| Compound | System | Theory | Remark | Result |
|---|---|---|---|---|
| Co(CO)3(NO)(ads) → Co(CO)2(NO)(ads) + CO(ads) on CoSi(100) (Co/Si termination, Co precoverage 20.5 nm⁻²) | 1.17 nm² cell | harmonic transition-state theory on r2SCAN+rVV10//rev-vdW-DF2 | the same calculation in rev-vdW-DF2 missed its lab check on clean surfaces' barriers; the energy of spin polarization is rev-vdW-DF2's; an adsorbed state may be short-lived; it may split as it lands; the slab's lower magnetic state isn't used; may be too fast, as any rise to the separated fragments isn't counted | log10 of the forward rate constant in s⁻¹ (200 °C) 13.0; log10 of the forward rate constant in s⁻¹ (300 °C) 13.1; log10 of the forward rate constant in s⁻¹ (400 °C) 13.1 |
| SiClI2* → SiI2* + Cl* on C49 TiSi2(021) (Si-terminated, a < c < b setting) | - | harmonic transition-state theory on r2SCAN+rVV10//rev-vdW-DF2 | the same calculation in rev-vdW-DF2 missed its lab check on barriers; the surface itself rearranges; an adsorbate has partly split | log10 of the forward rate constant in s⁻¹ (200 °C) 5.6; log10 of the forward rate constant in s⁻¹ (300 °C) 6.9; log10 of the forward rate constant in s⁻¹ (400 °C) 7.9 |
| surface reaction (CH3)3CNH2_ads → CH3C(CH2)(CH3)NH2_ads + H_ads on Mo(110) with 10.7 × 10¹⁴ cm⁻² of preadsorbed CO | 1.12 nm² cell | harmonic transition-state theory on RPBE//rev-vdW-DF2 | may be too fast, as any rise to the separated fragments isn't counted | log10 of the forward rate constant in s⁻¹ (200 °C) -23.0; log10 of the forward rate constant in s⁻¹ (300 °C) -17.4; log10 of the forward rate constant in s⁻¹ (400 °C) -13.4 |
| surface decomposition of HCHO* to CH2* + O* on the Al termination of NiAl(100) | - | harmonic transition-state theory on optB88-vdW//rev-vdW-DF2 | the same calculation in rev-vdW-DF2 missed its lab check on barriers | log10 of the forward rate constant in s⁻¹ (200 °C) 7.3; log10 of the forward rate constant in s⁻¹ (300 °C) 8.4; log10 of the forward rate constant in s⁻¹ (400 °C) 9.2; log10 of the backward rate constant in s⁻¹ (300 °C, per site at unit coverages) -5.2; log10 of the reaction probability per collision from the gas (300 °C) 0.0 |
| surface step Al(CH3)3* → Al(CH3)2* + CH3* on aluminum/copper-terminated η2-CuAl(001), cell axes b < c < a | - | harmonic transition-state theory on RPBE//rev-vdW-DF2 | - | log10 of the forward rate constant in s⁻¹ (200 °C) 12.4; log10 of the forward rate constant in s⁻¹ (300 °C) 12.5; log10 of the forward rate constant in s⁻¹ (400 °C) 12.6; log10 of the backward rate constant in s⁻¹ (300 °C, per site at unit coverages) 9.3; log10 of the reaction probability per collision from the gas (300 °C) -3.1 |
| reaction Ti(N(CH3)2)2Cl2* → Ti(N(CH3)2)Cl2* + N(CH3)2* on Al-terminated γ-TiAl(110) precovered with 3.7 N(CH3)2 per nm² | 1.37 nm² cell | harmonic transition-state theory on RPBE//rev-vdW-DF2 | the layer rearranges into a higher form than its reference, and a lower one may exist; may be too fast, as any rise to the separated fragments isn't counted; the reactant is unbound in this method, so this means little | log10 of the forward rate constant in s⁻¹ (200 °C) -47.5; log10 of the forward rate constant in s⁻¹ (300 °C) -38.0; log10 of the forward rate constant in s⁻¹ (400 °C) -31.2 |
| reaction Rh(C2H4)2(Cp)* + O* → Rh(C2H4)2* + cyclo[CH(O)CHCHCHCH]* on Rh(100) | - | harmonic transition-state theory on RPBE//rev-vdW-DF2 | an adsorbate's ring lies on the surface, and has nearly left its metal; the saddle is only one stage's, and another may be higher; DFT didn't follow the whole path | log10 of the forward rate constant in s⁻¹ (200 °C, per site at unit coverages) -3.8; log10 of the forward rate constant in s⁻¹ (300 °C, per site at unit coverages) -1.2; log10 of the forward rate constant in s⁻¹ (400 °C, per site at unit coverages) 0.7 |
| Ti(CH2)(CH3)(a) → Ti(CH3)(a) + CH2(a), Ti5Si3(0001), Si/Ti termination | - | harmonic transition-state theory on RPBE//rev-vdW-DF2 | the program warned about an electronic state | log10 of the forward rate constant in s⁻¹ (200 °C) 11.7; log10 of the forward rate constant in s⁻¹ (300 °C) 11.9; log10 of the forward rate constant in s⁻¹ (400 °C) 12.0; log10 of the backward rate constant in s⁻¹ (300 °C, per site at unit coverages) 9.8 |
| the reaction Cu(acac)2* → Cu(CH3C(O)CHC(CH2)O)(acac)* + H* on Al-terminated θ-CuAl2(001) precovered with 2.7 C2H5 per nm² | 1.83 nm² cell, acac: acetylacetonate | harmonic transition-state theory on optB88-vdW//rev-vdW-DF2 | the same calculation in rev-vdW-DF2 missed its lab check on clean surfaces' barriers; the surface itself rearranges; it may split as it lands; may be too fast, as any rise to the separated fragments isn't counted | log10 of the forward rate constant in s⁻¹ (200 °C) 3.1; log10 of the forward rate constant in s⁻¹ (300 °C) 4.8; log10 of the forward rate constant in s⁻¹ (400 °C) 6.1 |
| SiCl2CH3(ads) → SiClCH3(ads) + Cl(ads) on tetragonal MoSi2(110) (Mo/Si termination) | - | harmonic transition-state theory on optB88-vdW//rev-vdW-DF2 | the same calculation in rev-vdW-DF2 missed its lab check on barriers | log10 of the forward rate constant in s⁻¹ (200 °C) 12.6; log10 of the forward rate constant in s⁻¹ (300 °C) 12.7; log10 of the forward rate constant in s⁻¹ (400 °C) 12.8; log10 of the backward rate constant in s⁻¹ (300 °C, per site at unit coverages) 10.4 |
| AlH(N(CH3)2)* → Al(N(CH3)2)* + H* on Al-terminated Ni2Al3(10-11) | - | harmonic transition-state theory on RPBE//rev-vdW-DF2 | an earlier saddle may be higher | log10 of the forward rate constant in s⁻¹ (200 °C) 7.4; log10 of the forward rate constant in s⁻¹ (300 °C) 8.4; log10 of the forward rate constant in s⁻¹ (400 °C) 9.1; log10 of the backward rate constant in s⁻¹ (300 °C, per site at unit coverages) 9.2 |
| *HfI4 + *H → *HfI3 + *HI over Si-terminated HfSi(210) (cell axes b < c < a) | - | harmonic transition-state theory on r2SCAN+rVV10//rev-vdW-DF2 | the same calculation in rev-vdW-DF2 missed its lab check on barriers | log10 of the forward rate constant in s⁻¹ (200 °C, per site at unit coverages) -8.8; log10 of the forward rate constant in s⁻¹ (300 °C, per site at unit coverages) -4.9; log10 of the forward rate constant in s⁻¹ (400 °C, per site at unit coverages) -2.2; log10 of the backward rate constant in s⁻¹ (300 °C, per site at unit coverages) 6.9 |
| reaction Ir(MeCp)(chd)* → Ir(cyclo[C(CH2)CHCHCHCH])(chd)* + H* on Ir(211) | chd: 1,3-cyclohexadiene | harmonic transition-state theory on RPBE//rev-vdW-DF2 | an adsorbate's ring lies on the surface, and has nearly left its metal | log10 of the forward rate constant in s⁻¹ (200 °C) -1.2; log10 of the forward rate constant in s⁻¹ (300 °C) 1.3; log10 of the forward rate constant in s⁻¹ (400 °C) 3.1 |
| CH3C(C)CH(ads) → CH3CCH(ads) + C(ads) on mixed-terminated (Al/Ru) RuAl(110) | - | harmonic transition-state theory on RPBE//rev-vdW-DF2 | - | log10 of the forward rate constant in s⁻¹ (200 °C) 3.7; log10 of the forward rate constant in s⁻¹ (300 °C) 5.4; log10 of the forward rate constant in s⁻¹ (400 °C) 6.6; log10 of the backward rate constant in s⁻¹ (300 °C, per site at unit coverages) 0.2 |
| AlH(CH3)2* → AlH(CH3)* + CH3* on the (111) face of Al3Sc, Al/Sc-terminated, with 2.5 acac nm⁻² preadsorbed | 2.03 nm² cell, acac: acetylacetonate | harmonic transition-state theory on RPBE//rev-vdW-DF2 | - | log10 of the forward rate constant in s⁻¹ (200 °C) 8.2; log10 of the forward rate constant in s⁻¹ (300 °C) 8.9; log10 of the forward rate constant in s⁻¹ (400 °C) 9.4; log10 of the backward rate constant in s⁻¹ (300 °C, per site at unit coverages) 8.9; log10 of the reaction probability per collision from the gas (300 °C, if the layer doesn't block it) -4.2 |
| the reaction IrH(PF3)4* → Ir(PF3)4* + H* on Al/Ir-terminated IrAl(110) | - | harmonic transition-state theory on optB88-vdW//rev-vdW-DF2 | the same calculation in rev-vdW-DF2 missed its lab check on barriers; the barrier may be far too high, as the top wasn't joined to the reactant; no saddle, as the path falls straight to the products; further bonds break past the saddle | log10 of the forward rate constant in s⁻¹ (200 °C) 5.7; log10 of the forward rate constant in s⁻¹ (300 °C) 7.0; log10 of the forward rate constant in s⁻¹ (400 °C) 7.8; log10 of the backward rate constant in s⁻¹ (300 °C, per site at unit coverages) -1.3; log10 of the reaction probability per collision from the gas (300 °C) -4.4 |
| dissociation of adsorbed Ni(CO)4 into adsorbed Ni(CO)3 and CO on the Ni/Si-terminated NiSi(111) surface bearing 2.6 N(CH3)2 per nm² | 1.16 nm² cell | harmonic transition-state theory on optB88-vdW//rev-vdW-DF2 | the same calculation in rev-vdW-DF2 missed its lab check on clean surfaces' barriers; the layer rearranges into a higher form than its reference, and a lower one may exist; may be too fast, as any rise to the separated fragments isn't counted | log10 of the forward rate constant in s⁻¹ (200 °C) 6.0; log10 of the forward rate constant in s⁻¹ (300 °C) 6.6; log10 of the forward rate constant in s⁻¹ (400 °C) 7.1 |
| reaction AlBrCl* → AlBr* + Cl* on Al-terminated D023-ZrAl3(110) | - | harmonic transition-state theory on RPBE//rev-vdW-DF2 | - | log10 of the forward rate constant in s⁻¹ (200 °C) 9.9; log10 of the forward rate constant in s⁻¹ (300 °C) 10.4; log10 of the forward rate constant in s⁻¹ (400 °C) 10.7; log10 of the backward rate constant in s⁻¹ (300 °C, per site at unit coverages) 10.8 |
| the reaction SiH3N(CH3)2* → SiH2N(CH3)2* + H* on Si-terminated CoSi2(111) precovered with 3.4 acac per nm² | 1.49 nm² cell, acac: acetylacetonate | harmonic transition-state theory on optB88-vdW//rev-vdW-DF2 | the same calculation in rev-vdW-DF2 missed its lab check on clean surfaces' barriers; the surface itself rearranges; the layer rearranges into a lower form than its reference; an adsorbed state may be short-lived; it may split as it lands; the layer has a lower arrangement that the search missed; counts from the reactant's rearranged layer; the top may be too high, as its layer is in a higher form than the reactant's; may be too fast, as any rise to the separated fragments isn't counted | log10 of the forward rate constant in s⁻¹ (200 °C) -1.9; log10 of the forward rate constant in s⁻¹ (300 °C) 0.0; log10 of the forward rate constant in s⁻¹ (400 °C) 1.4 |
| reaction Ru(CH2CHCH2)2(cod)* → Ru(CH2CHCH2)(cod)* + CH2CHCH2* on Ru(0001) precovered with 7.5 CO per nm² | 1.59 nm² cell, cod: 1,5-cyclooctadiene | harmonic transition-state theory on RPBE//rev-vdW-DF2 | the barrier may be too high, as the path starts above the reactants' lowest state; the saddle has no imaginary mode on a rigid slab; a lower path may have been missed; the saddle is mainly another motion than the bond's breaking; may be too fast, as any rise to the separated fragments isn't counted; the reactant is unbound in this method, so this means little | log10 of the forward rate constant in s⁻¹ (200 °C) 13.0; log10 of the forward rate constant in s⁻¹ (300 °C) 13.1; log10 of the forward rate constant in s⁻¹ (400 °C) 13.1 |
| the reaction W((CH3)3CN)2(N(CH3)2)2* → W((CH3)3CN)2(N(CH3)2)* + N(CH3)2* on Si-terminated tetragonal WSi2(112) | - | harmonic transition-state theory on r2SCAN+rVV10//rev-vdW-DF2 | the same calculation in rev-vdW-DF2 missed its lab check on barriers; the saddle has no imaginary mode on a rigid slab; the surface itself rearranges; the barrier may be too low, as DFT didn't follow the whole path | log10 of the forward rate constant in s⁻¹ (200 °C) 9.1; log10 of the forward rate constant in s⁻¹ (300 °C) 9.8; log10 of the forward rate constant in s⁻¹ (400 °C) 10.4; log10 of the backward rate constant in s⁻¹ (300 °C, per site at unit coverages) -2.1 |